MgCuAs (space group P4/nmm, #129) was studied in r2SCAN, harmonic, where its mean force constant of Cu by r2SCAN equals 51 N/m.